First-principles data

orthorhombic ordered Sn0.5Ge0.5 in Pmma, (001) surface plane, 6.2 Å film with H-terminated surfaces by GGA-PBEsol -> ionization energy 4.91 eV